First-principles data

compound  space group  system  method  remark  result
non-crystalline SrTiO3  -  reaction Ti-O + NH3 → Ti-NH2 + H-O of one molecule with one Ti-O bond, at one 1.83 Å bond picked as typical, with the attacked Ti bonded to 5 O, and the leaving O to 2 Ti and 2 Sr at angles of 90°, 94° and 129° to the bond  r2SCAN+rVV10  this method missed its lab check on reaction energies; a learned potential made the glass; other bonds change too; the search is unsure in glasses with a metal; the attacked bond doesn't fully break  energy change on reaction, starting from the free gas and the gas-free glass (negative when favoured) 1.02 eV
reaction Ti(N(CH3)2)2Cl2(g) + 2 SiHCl3(g) + 2 H2(g) → TiSi2(s) + 2 CH3NCH2(g) + 8 HCl(g)  -  -  r2SCAN+rVV10//rev-vdW-DF2  this method missed its lab check, putting depositions too far uphill  electronic energy of reaction 9.71 eV; Gibbs free energy of reaction at 200 °C and 1 bar partial pressure of each gas 6.05 eV; Gibbs free energy of reaction at 300 °C and 1 bar partial pressure of each gas 5.37 eV; Gibbs free energy of reaction at 400 °C and 1 bar partial pressure of each gas 4.69 eV
Σ11 (332)[1-10] symmetric tilt grain boundary in bcc Mo  -  pulled along its normal at 0 K with the lateral lattice held, 38-site bicrystal 4.5 Å across at its narrowest with boundaries 13 Å apart, 450 eV cutoff, strain counted from the clean bicrystal's length  r2SCAN  not fully relaxed  largest interstitial hole radius at 15% strain, measured to the nearest atom centre 2.7 Å; greatest lateral slip between neighboring atoms at 15% applied strain 0.1 Å
a-Ga-Zn-O (cation ratio Ga:Zn = 1:2)  -  O atom (neighbours Ga at 1.87 Å (which has 4 O), Ga at 1.88 Å (4 O), Ga at 1.91 Å (4 O)), defect-free, quenched sample 3  r2SCAN  not checked against measurements; a learned potential made the glass  ΔEB(O 1s, initial state) with respect to the pristine-film O average 0.91 eV
β-Si3N4(0001) with 6.0 Si-H and 6.0 NH per nm²  -  surface N atom (bonded to 2 Si, and to O of the adsorbate; 0.3 Å above the adsorbate-free surface's top heavy atom) beside reacted O3 (split into OH (with H from the slab, on Si), O (on Si) and O (on N)), coverage 0.67 per nm²  r2SCAN on r2SCAN+rVV10 geometries  other products may be lower  initial-state Bader charge of N (no core hole) -0.91 e
Zr monomer at an A step (square microfacet) on Rh(111)  -  -  PBEsol  the same calculation in r2SCAN+rVV10 missed its lab check on barriers  hopping activation energy on the upper side of the step, on the terrace 0.295 eV; hopping activation energy along the base of the step 0.391 eV; activation energy for hopping down over the step edge, starting at the upper edge 0.865 eV; Schwoebel barrier for hopping over the step edge (descent saddle less terrace saddle) 0.905 eV; Ea for step descent by exchange (initial state at the upper step edge) 0.410 eV; Schwoebel barrier for exchange at the step edge (descent saddle less terrace saddle) 0.450 eV
amorphous indium gallium zinc oxide with an atomic ratio of In:Ga:Zn = 3:2:1  -  O atom (bonded to 2 In and 1 Ga; to 2 In and 2 Ga without the defect; 3.62 Å from the defect) at interstitial H (charge -1; as a hydroxyl; nearest metals Ga at 2.3 Å, In at 2.3 Å, In at 2.6 Å, In at 2.9 Å and Ga at 2.9 Å)  r2SCAN  such values missed their lab check; a learned potential made the glass; it may ionize in a larger cell; metals trap two of the electrons, and in HSE06 such forms are almost never as stable as charge +1  ¹⁷O C_Q 2.58 MHz; quadrupole asymmetry parameter η 0.30
a-In-Zn-O (cation ratio In:Zn = 1:2)  -  In atom (bonded to 5 O; 3.28 Å from the defect) at interstitial H (charge +1; as a hydroxyl; nearest metals Zn at 2.4 Å, Zn at 2.5 Å, Zn at 2.6 Å, In at 2.7 Å and Zn at 3.0 Å)  r2SCAN  such values missed their lab check, which had only other elements; a learned potential made the glass; the sign means little, as η is near 1  ¹¹⁵In NMR quadrupolar coupling parameter C_Q -164 MHz; quadrupole asymmetry parameter η 0.91
[Ce(C3H5O3)(H2O)7]²⁺ complex in water  -  tricapped trigonal prismatic, doublet, ligand bound by 1 alcohol OH and 1 carboxyl O, protonated at coordinated alcohol O; ligand, in any protonation state: L-lactate  B3LYP-D4/C-PCM with no outer waters  -  length of the O–H bond to the most positive H atom 0.971 Å; zero-point energy (ZPE) 652.2 kJ mol⁻¹; number of atoms directly bonded to the cerium atom 9
Σ11 (332)[1-10] symmetric tilt grain boundary in rock-salt HfN  -  -  RPBE  not checked against measurements; the cut leaves faces that lie above the crystal's plain ones; may depend on the cell's size  work of separation of the interface 2.92 J/m^2
a-In-Ga-O (cation ratio In:Ga = 3:1)  -  O atom (bonded to 3 In; 2.56 Å from the defect) at an O vacancy (charge +2; the missing O was bonded to 4 In; nearest metals In at 2.2 Å, In at 2.4 Å, In at 2.7 Å, In at 2.7 Å and In at 3.3 Å)  r2SCAN  such values missed their lab check; a learned potential made the glass; includes a lasting rearrangement of the glass  ¹⁷O C_Q 5.23 MHz; quadrupole asymmetry parameter η 0.03
(-111)-oriented monoclinic HfO2 after surface hydroxylation (2.3 × 10¹⁴ terminal and 2.3 × 10¹⁴ bridging OH groups/cm²)  -  surface Hf atom (bonded to 5 O, and to C of the adsorbate; 1.6 Å below the adsorbate-free surface's top heavy atom) beside intact adsorbed C2H2, coverage 0.76 per nm²  HSE06 ΔSCF on r2SCAN+rVV10 geometries  its lab check passed, but had no case like this; its calibration, in a metal, may not carry over; a bond of the surface opens; less sure for a transition metal in a compound  binding energy Eb of the hafnium 4f7/2 level with respect to the vacuum level of the surface without adsorbates (calibrated to one measured line) 21.08 eV
TaC  Fm-3m  Sb hopping between interstitial positions  r2SCAN  -  net atomic charge of Sb from Bader analysis, lowest-energy state -0.36 e; μ(Sb) in the lowest-energy state 0 Bohr magnetons; relaxation volume in the lowest-energy state 30.3 Å3; d_min(Sb-C) in the lowest-energy configuration 2.10 Å; d_min(Sb-Ta) in the lowest-energy configuration 2.54 Å
zincblende GaP  -  V_Ga–N_P center, charge -3, C3v symmetry, local vibrational mode: the highest of 2, 2-fold degenerate  RPBE at r2SCAN's lattice  -  harmonic mode frequency ω (64-site supercell, Brillouin zone sampled at one point) 614 cm⁻¹
free-standing wz-AlN(10-10) (bulk space group P6_3mc, thickness of 6 cation layers)  -  3×2 cell, bare, doped with 1 Y for Al per 92 Å² cell, dopants in the second cation layer  one-shot HSE06 on r2SCAN+rVV10 orbitals and geometries  not checked against measurements; the k-mesh can miss a band edge  IE (dopant-side face) 6.21 eV; far-side ionization potential (IP) 6.46 eV; electron affinity of the surface near the dopants 2.46 eV; electron affinity Eea of the film face away from the dopants 2.71 eV; computed energy gap (counting any surface states) 3.75 eV
zinc-blende SiGe  F-43m  Au on Si's site, an ordered alloy, net spin 2 μB at charge +1 and 1 μB at charge 0  DD-r2SCAN  the spin is unsure  ΔQ (+1/0) 2.12 amu^½ Å; ΔR_max between charge states +1 and 0 0.09 Å
aqueous [Cu(C3H4N2)3]⁺ ion  -  trigonal planar, singlet, ligand bound by 3 ring N, protonated at ring N ×3; ligand, in any protonation state: imidazole  B3LYP-D4/C-PCM with 12 explicit outer waters  -  average distance between Cu and the coordinating ring N of the ligand 2.003 Å; number of solute–H···OH₂ hydrogen bonds to the outer waters 3; number of H-bonds accepted by the solute from the outer waters 1
amorphous indium gallium zinc oxide with an atomic ratio of In:Ga:Zn = 3:1:1  -  In atom (with a share of the trapped electrons; neighbours O at 2.06, 2.14 and 2.15 Å; nearest metal In at 2.80 Å; 5.17 Å from the defect) at interstitial H (charge -1; as a hydroxyl; nearest metals Zn at 2.3 Å, In at 2.4 Å, In at 2.5 Å, In at 3.0 Å and In at 3.2 Å)  HSE06 ΔSCF on r2SCAN geometries  not checked against measurements; a learned potential made the glass; it may ionize in a larger cell; metals trap two of the electrons, and in HSE06 such forms are almost never as stable as charge +1; without the cell's charged background, about 0.2 eV higher per unit of positive charge  In 3d binding energy relative to the average for indium in the defect-free film -0.57 eV
Li+Hf co-substituted rocksalt AlN (cation-site fractions: 8.33% Li, 16.7% Hf)  -  stress-free, one quasi-random Al36Hf8Li4N48 cell  PBEsol  not checked against measurements  a-axis lattice parameter 4.173 Å
NbSi2  P6222  La_Nb center, rich limits set by the pure elements or spontaneous vacancies, ignoring other compounds  PBEsol on r2SCAN geometries  not checked against measurements  dissolution energy of La from bulk La (Nb-rich) 4.11 eV; dissolution energy of La from bulk La (Si-rich) 2.13 eV
Ga_1 on Ru(10-10)  -  -  RPBE  the same calculation in r2SCAN+rVV10 missed its lab check on metal adatoms; the program warned about an electronic state; the slab's magnetism may be an artefact  E_ads (vs. isolated atom, negative = bound) -3.525 eV
pyridine adsorbed on hydroxylated α-Al2O3(0001), with 5.1 terminal OH and 5.1 bridging OH per nm²  -  coverage 0.73 per nm², intact  r2SCAN+rVV10  a bond of the surface opens  surface preparation energy (distortion to the adsorption geometry) 1.29 eV; adsorbate preparation energy 0.05 eV; ΔE_int of the deformed adsorbate and slab -2.77 eV; dispersion component of the adsorption energy from the nonlocal correlation functional -0.41 eV
a-In-Zn-O (cation ratio In:Zn = 2:1)  -  O atom (bonded to 4 In at 2.15 to 2.28 Å), defect-free, quenched sample 4  r2SCAN  such values missed their lab check; a learned potential made the glass  ¹⁷O C_Q 1.68 MHz; quadrupole asymmetry parameter η 0.52
amorphous In-Zn oxide (In:Zn = 5:1)  -  O atom (bonded to 3 In; 3.46 Å from the defect) at interstitial H (charge +1; as a hydroxyl; nearest metals In at 2.6 Å, In at 2.8 Å, In at 2.9 Å, In at 2.9 Å and In at 3.1 Å)  r2SCAN  not checked against measurements; a learned potential made the glass; without the cell's charged background, about 0.2 eV higher per unit of positive charge; with the core hole its sign may differ  ΔEB(O 1s, initial state) with respect to the pristine-film O average -0.12 eV; initial-state O 1s core-level binding energy shift relative to the same atom in the defect-free structure 0.11 eV
a free-standing (-111) film of 6 cation layers cut from monoclinic (P21/c) HfO2  -  with 2 H2O taken up on each face, doped with 1 La for Hf and 1 interstitial H per 44 Å² cell, dopants in the outermost cation layer  one-shot HSE06 on r2SCAN+rVV10 orbitals and geometries  the same calculation in r2SCAN+rVV10 missed its lab check  segregation energy, E(La at site) − E(La at slab centre) -1.757 eV per La
gas-phase protolysis MnCp2 + CH3OH → Mn(CH3O)Cp + CpH  -  -  ωB97X-D3(BJ)  a ground state's spin is unsure  r(Mn–C) of the reacting bond in the first reactant 2.39 Å; Mn-C Mayer BO (reacting bond, reactant 1) 1.41; Hirshfeld partial charge on the Mn atom of the first reactant 0.37 e
polar orthorhombic (Pca21) Hf0.5Zr0.5O2 with Y on 6.25% of the cation sites and Ta on 6.25% of the cation sites  -  (001) film at +2% biaxial strain, one quasi-random Hf14Zr14Y2Ta2O64 cell, uniform polarization reversal with oxygen crossing the cation planes, through Pbcm  PBEsol  the same calculation in r2SCAN+rVV10 missed its lab check; real films switch at far lower fields  intrinsic Ec from the steepest slope of the path (forward) 15.7 MV/cm; intrinsic Ec from the steepest slope of the path (backward) 15.5 MV/cm
4H-SiC  -  V_Si–Ti_Si center, on the hexagonal site of Si and the quasi-cubic site of Si, net spin 2 μB at charge 0 and 3 μB at charge -1, in a metastable form at charge 0  HISS  the same atoms are lower as another defect; may be a broken-symmetry spin state; the spin is unsure; the pair isn't bound at some charges; such barriers missed their lab check, and real ones can be far lower  classical hole-capture energy barrier from the crossing of the configuration-coordinate curves, initial charge -1 0.91 eV; Eb (Marcus), hole capture, q = -1 1.03 eV
rhombohedral InGaZnO4 (R3m) with As substituting for 11.1% of the Ga (1.4×10²¹ dopants per cm³)  -  crystal with Ga and Zn in separate layers, periodic array of neutral dopants, at the undoped r2SCAN lattice, site symmetry m, no spin-orbit coupling  LAK on r2SCAN geometries  not checked against measurements; another form is close in energy, and other methods may prefer it; one dopant per cell can't show mixed charge states  number of itinerant carriers in the host bands per dopant 0.00
O dangling bond (backed by one Si) with added H near the interface of SiO2 on Si0.5Ge0.5(001) strained to Si  -  5.5 Å into the amorphous SiO2 from interface 1  HSE06  one site in one model; a lower structure may be missing; this method missed its lab check  E_pass (vs. H2 molecules, EF at Si0.5Ge0.5 midgap, exothermic if negative) -2.13 eV
amorphous indium gallium zinc oxide with an atomic ratio of In:Ga:Zn = 2:1:3  -  O atom (neighbours Ga at 1.88 Å (which has 5 O), In at 2.19 Å (6 O), In at 2.22 Å (6 O), In at 2.29 Å (6 O)), defect-free, quenched sample 5, 1 eV broadening, energy scale calibrated to ZnO's measured peak  LAK with a full core hole on r2SCAN geometries  such values missed their lab check; a learned potential made the glass  rising-edge energy at 0.25 Mb in the O K-edge absorption spectrum 532.02 eV; O K-edge XAS centroid (528–548 eV) 538.60 eV; oxygen K-edge absorption peak energy (1st of 2 peaks) 533.8 eV; O K-edge absorption peak energy (2nd of 2 peaks) 539.6 eV
IrSi  Pnma  phosphorus trapped by the iridium vacancy, P next to 5 Ir, one Si atom moved from its own site to a site of Ir  PBEsol on rescaled r2SCAN geometries  not checked against measurements; the lowest interstitial has a host atom off its site, which may take a high barrier to reach; in the undisturbed crystal it would dissolve less, bind to vacancies more strongly and perhaps move faster  binding energy of interstitial phosphorus to the vacancy excluding ZPE (positive for attraction) 1.93 eV; energy released when the vacancy captures an interstitial P atom (positive if exothermic, with r²SCAN zero-point correction) 1.93 eV